DFT results

Calculations on a substitutional antimony impurity at the nitrogen site (Sb_{N}) in beta-silicon nitride (N sublattice position coordinated by 3 Si atoms, mean separation 1.74 Å, total spin magnetization 1 μB (charge state -3), 0 μB (charge state -4)) with HSE06 hybrid DFT (remark: it has rearranged away from the named sites; one charge is never the lowest (negative U); an unsure charge correction) yield a total mass-weighted distortion ΔQ (-3/-4) of 3.77 amu^½ Å and a max. atomic displacement, -3/-4 of 0.28 Å.

Calculations on the reaction Ru(CO)3(tmm·H)* + H2 → RuH(CO)3* + tmm·H2 on non-crystalline SiO2 with 4.1 OH groups per square nanometre and Ru(CO)3(tmm·H) grafted onto O by reaction of Ru(tmm)(CO)3 with a surface O-H group (lateral cell area: 1.45 nm²) with ωB97M-V//r2SCAN+rVV10 (remark: not checked against measurements; one patch of a glass that a learned potential made; the slab has a lower form) yield an activation barrier from the adsorbed state of 1.23 eV, an ETS − E(separated reactants) of 1.12 eV, a ΔEr for forming the adsorbed products from the non-interacting reactants of 0.26 eV, an overall reaction energy, separated reactants to separated products of 0.77 eV, an energy of the separated products relative to the separated reactants, with surface annealing of 0.23 eV and a gaseous product desorption energy of 0.51 eV.

Calculations on wurtzite AlN with La on 8.33% of the cation sites (stress-free, one quasi-random Al44La4N48 cell) with HSE06 hybrid DFT yield a c-axis longitudinal acoustic velocity with piezoelectric stiffening of 9.76 km s⁻¹.

With PBE0-D3(BJ), we obtain for the gas-phase reaction BiCl3 + H2O → BiCl2(OH) + HCl (remark: not checked against measurements; the saddle lies below the separated products; the barrier from the reactants' complex may be much higher) a one-step activation enthalpy at 298 K relative to the separated reactants of 32.0 kJ/mol and an entropic term ΔS‡ of the one-step barrier at 298 K and 1 bar, measured from separated reactants of -138 J/(mol K).

Calculations on *C2H2 → *CHC + *H over Ru(10-11) with RPBE//rev-vdW-DF2 (remark: not checked against measurements) yield an energy of reaction with all species adsorbed separately of -0.20 eV.

Calculations on the Σ3 [1-10] (55-7)/(-1-13) asymmetric tilt boundary in fcc gold with PBEsol + spin-orbit coupling + Landauer transport (remark: the same calculation in r2SCAN missed its lab check; a lower structure may exist; may depend on the cell's size) yield an areal resistance of 0.285 fΩ m², a mean reflection coefficient for electrons arriving from the (55-7) grain of 18.4 %, a mean reflection coefficient for electrons arriving from the (-1-13) grain of 21.1 % and an area-normalised Landauer conductance, G/A of 0.6922 ×10¹⁵ S/m².

With HSE06 hybrid DFT, we obtain for an O vacancy holding one H (charge 0; as H on metal; the missing O was bonded to 2 In and 1 Zn; nearest metals In at 1.8 Å, In at 2.0 Å, In at 2.6 Å, Ga at 3.2 Å and Ga at 3.3 Å) in amorphous InGaZnO4 quenched at 270 K/ps (remark: not checked against measurements; a learned potential made the glass) an energy with respect to the mean of the two adjacent charge states (positive means this state is never stable) of 1.14 eV.

Calculations on gaseous Cu(C14H28N3OS)2 (C14H28N3OS has SMILES CC(C)N(C(=O)N=C([S-])N(C(C)C)C(C)C)C(C)C) (from the crystal with space group P-1, 1 formula unit per primitive cell) with rev-vdW-DF2 yield an electric dipole moment of 0.00 D, a mean Cu–O bond distance of 1.941 Å and a mean Cu–S bond distance of 2.271 Å.

Calculations on orthorhombic RhSiTa (Pnma, orthorhombic) (structure optimized with r2SCAN, axes chosen so that c > a > b) with HSE06 + Boltzmann transport with a constant relaxation time (remark: the same calculation in r2SCAN missed its lab check on Hall coefficients for a constant mean free path; the mean Hall coefficient's sign depends on the scattering that is assumed) yield an ordinary Hall coefficient for B ∥ a and ωcτ ≪ 1 at 295 K (RH < 0 for electrons) of -13.3 ×10⁻¹⁰ m³/C, a 295 K ordinary Hall coeff. (low field, B along b, − for electrons, + for holes) of 1.74 ×10⁻¹⁰ m³/C, an ordinary Hall coefficient R0 in the low-field limit (T = 295 K, H ∥ c, negative for electrons) of -32.3 ×10⁻¹⁰ m³/C and a directionally averaged low-field Hall coefficient R0 at T = 295 K of -14.6 ×10⁻¹⁰ m³/C.

With r2SCAN-D4//ωB97X-D3(BJ), we obtain for the gas-phase dissociative ionization e⁻ + Si(CF3)F2 → SiF2⁺ + CF3 + 2 e⁻ (remark: not checked against measurements) a thermochemical threshold at 0 K of 12.01 eV.

Calculations on an iodine substitutional (I_{Al}) in cubic aluminum (Al) (Fm-3m, cubic) with PBEsol + defect scattering theory yield a residual resistivity increase per at.% of defects, dilute limit of 3.16 μΩ cm per at.%.

Calculations on the SiF4/wurtzite ZnO(10-10) adsorption system, fluorinated surface with 11.9 fluorine atoms/nm² (molecular adsorption, coverage 0.75 nm⁻²) with r2SCAN+rVV10 (remark: distant slab atoms move, so it may depend on the cell's size; the surface is metastable, as it has a lower form; a bond of the surface opens) yield a shortest bond from adsorbate F to surface Zn of 2.12 Å, a shortest bond from adsorbate Si to surface O of 1.66 Å and a maximum adsorption-induced Si–F bond length change of 0.196 Å.

With r2SCAN + a Boltzmann size-effect model, we obtain for L21 AlCu2Ti ((111) surface orientation, in-plane transport direction orthogonal to [10-1], no grain boundaries, purely diffuse surface scattering) (remark: not checked against measurements; its bulk resistivity comes from a calculation that missed its lab check) an electrical resistivity as a 5 nm thin film at 295 K of 29.3 micro-ohm cm, an electrical resistivity as a 10 nm thin film at 295 K of 22.0 micro-ohm cm and an electrical resistivity as a 20 nm thin film at 295 K of 18.4 micro-ohm cm.

With r2SCAN+rVV10, we obtain for a t-ZrO2 (112) slab in vacuum (P42/nmc, 8 cation layers) (indexed using lattice constants 3.6 × 3.6 × 5.2 Å, double-sided O adsorption as peroxo species, +1 O per face per lateral cell of 37 Å²) (remark: not checked against measurements) a γ_surf (mean of both faces, relative to the crystal and free O2 at 0 K) of 1.69 J m-2, an energy measured from the monoclinic (P21/c) bulk and a reservoir of free O2 at 0 K of 549.3 meV per cation, an energy of the uncleaved crystal above the bulk monoclinic phase (space group P21/c) of 60.9 meV per cation, an E_ads per O bound as peroxide (vs. bare film + O2, negative if favorable) of -0.574 eV, an abs. face-to-face vacuum-level offset of 0.00 eV and a shift in bulk-based ionization potential from the bare-slab value (averaged over both surfaces) of 1.20 eV.

With LAK on r2SCAN geometries, we obtain for an O atom (bonded to 2 In and 1 Ga at 1.92 to 2.14 Å) in In-Ga-O in the amorphous phase (In:Ga at. ratio 3:1) (quenched structure 4, no defects) (remark: such values missed their lab check; a learned potential made the glass) a ¹⁷O C_Q of 5.30 MHz.

With r2SCAN+rVV10, we obtain for the reaction Ru(tmm)(CO)3 → C7H5O3Ru* + H* (by C-H scission; Ru(tmm)(CO)3 = tricarbonyl(trimethylenemethane)ruthenium) at a full inhibitor layer of acetylacetone (enol) (bound by Hacac → C5H7O2* + ½ H2; 3.3 per nm²) on bare Mo(110) slab (lateral cell area: 1.54 nm²) (remark: not checked against measurements) an ETS − E(separated reactants) of 2.63 eV, an activation barrier from the adsorbed state of 3.17 eV, an ETS(inhibited) − ETS(uninhibited), each at its best site of 7.81 eV and a ΔEr for forming the adsorbed products from the non-interacting reactants of 1.75 eV.

Calculations on Al substituting for Hf at the 180° domain wall on (110) in ferroelectric orthorhombic (Pca2_1) Hf0.5Zr0.5O2 (with the tetragonal pattern reversed and the polar layers in register, cations ordered in planes that alternate along c, charge -1, defect at (0.5, 0.5, 0) of the non-polar parent's cell, one defect per 74 Å² of wall, wall moving with oxygen crossing the cation plane) with HSE06 on r2SCAN+rVV10 geometries (remark: not checked against measurements; depends on the cell's width; uncorrected for its images' field, which can attract the wall) yield an activation energy for the domain wall to step through the defect (easier direction) of 0.298 eV, a barrier to the wall stepping through the defect in the less favourable direction of 0.583 eV, an overall activation energy for the domain wall to cross the defect, easier direction of 0.558 eV and an overall activation energy for the domain wall to cross the defect, harder direction of 0.684 eV.

Calculations on the reaction HfCp(NMe2)3 → C11H22HfN3* + H* (by C-H scission; HfCp(NMe2)3 = (cyclopentadienyl)tris(dimethylamido)hafnium) at a full inhibitor layer of diethyl sulfide (bound by Et2S → C4H9S* + ½ H2; 2.7 per nm²) on bare Cu(111) slab (lateral cell area: 1.48 nm²) with optB88-vdW//r2SCAN+rVV10 (remark: not checked against measurements; an unconfirmed saddle) yield an ETS − E(separated reactants) of 0.49 eV, an activation barrier from the adsorbed state of 1.44 eV and an ETS(inhibited) − ETS(uninhibited), each at its best site of 1.03 eV.

Calculations on wz-AlN:Mg,Hf with 8.33% Mg and 8.33% Hf as percentages of all cation sites ((0001) thin film under -3% biaxial strain, one quasirandom Al40Mg4Hf4N48 supercell) with r2SCAN+rVV10 (remark: this method missed its lab check) yield an electromechanical coupling factor kt² of 4.7 %.

With r2SCAN-D4//ωB97X-D3(BJ), we obtain for the gas-phase dissociative electron attachment e⁻ + MoCl3(NMe2) → MoCl3 + NMe2⁻ (remark: not checked against measurements) a thermochemical threshold at 0 K of 2.46 eV.

With RPBE//r2SCAN+rVV10, we obtain for the etch reaction LaCl3(s) + THF(g) → LaCl3(THF)(g) of bulk LaCl3 (P63/m) (remark: only r2SCAN+rVV10 has a lab check's verdict) an energy change of the overall reaction per etched atom of 0.63 eV.

With CCSD(T)//ωB97X-D3(BJ), we obtain for the gas-phase dissociative ionization e⁻ + Pt(PF3) → Pt⁺ + PF3 + 2 e⁻ (remark: not checked against measurements; includes a large, rough spin-orbit shift) a thermochemical threshold at 0 K of 11.88 eV.

Calculations on gaseous TaMe2 (name: dimethyltantalum) with ωB97M-V//ωB97X-D3(BJ) (remark: not checked against measurements) yield a vertical ionisation energy (VIE) of 6.80 eV, an adiabatic ionization potential of 6.65 eV and an EA_v of 0.33 eV.

Calculations on an O atom (bonded to 1 Ga and 2 Zn; 2.87 Å from the defect) at an O vacancy (charge +2; the missing O was bonded to 3 Ga; nearest metals Ga at 2.5 Å, Ga at 2.7 Å, Ga at 3.3 Å, Zn at 3.3 Å and Zn at 3.4 Å) in amorphous mixed oxide of indium, gallium and zinc in the atomic proportions 1:2:1 with LAK on r2SCAN geometries (remark: such values missed their lab check; a learned potential made the glass; includes a lasting rearrangement of the glass) yield a ¹⁷O C_Q of 4.07 MHz.

With PBE0-D3(BJ)/SMD//B3LYP-D4, we obtain for Si–O bond cleavage in Si(OH)2F-OSiH3 (a cluster model of SiO2) by OH⁻ in aqueous solution (no further explicit waters, etchant at 1 mol/L, associative path) (remark: this method missed its lab check; the change with temperature is unreliable; with so few waters the separated reactants lie too high, so the etchant seems too reactive) a log10 of the per-bond transition state theory rate in s⁻¹ at 80 °C in 1 M etchant of 4.1.

Calculations on an isolated pair of neutral Cl and I atoms (lowest electronic state found, spin-unrestricted) with scalar-relativistic CCSD(T) (remark: unlike r2SCAN's) yield an excess of α over β electrons at an interatomic distance of 0.9 Å of 0.00.

Calculations on a substitutional fluorine impurity at the carbon site adjacent to a substitutional nitrogen impurity at the carbon site (F_{C}–N_{C}) in 4H-silicon carbide (4H polytype, charge +1, spin 1/2, on the hexagonal site of C and the quasi-cubic site of C, about C1 symmetry, nucleus: Si with 3 C at 1.86 to 1.90 Å, with the most spin) with HSE06 hybrid DFT (remark: this charge is never the stable one) yield a Voronoi spin population of the atom of 0.390 electrons, a s-projected spin magnetization within the atom's PAW sphere of 0.046 electrons, a site-projected net spin of p character (PAW sphere) of 0.160 electrons and a d-projected spin magnetization within the atom's PAW sphere of 0.004 electrons.

With ωB97X-D3(BJ), we obtain for gaseous MoCl3 (name: molybdenum trichloride) a zero-point energy correction of 0.097 eV.

Calculations on polar orthorhombic (Pca21) HfO2 with Be on 6.25% of the cation sites and compensating vacancies on 3.12% of the O sites (stress-free, one quasi-random Hf30Be2O62 cell, uniform polarization reversal through the tetragonal structure) with HSE06 on r2SCAN+rVV10 geometries (remark: not checked against measurements; the tetragonal structure is distorted) yield a ferroelectric switching barrier of 53.5 meV per formula unit.

With ωB97X-D3(BJ), we obtain for the product complex of the vapor-phase ligand redistribution Ti(CH3)Cl3 + AlH3 → TiH(CH3)Cl2 + AlH2Cl (singlet spin state) an aluminum–chlorine distance for the bond that the reaction forms of 2.10 Å and a Mayer bond order of the new Al–Cl bond made by the reaction of 1.16.

Calculations on wz-AlN:Li,Hf with 8.33% Li and 16.7% Hf as percentages of all cation sites (stress-free, Al36Hf8Li4N48 SQS supercell, one configuration) with r2SCAN meta-GGA yield a basal-plane static dielectric constant at fixed strain of 9.15 and a static relative permittivity εr along c at constant strain of 11.67.

Calculations on the gas-phase dissociation IrCp(CO)(N2) → IrCp(N2) + CO with PBE0-D3(BJ)//ωB97X-D3(BJ) (remark: not checked against measurements) yield a D_0 of 2.94 eV.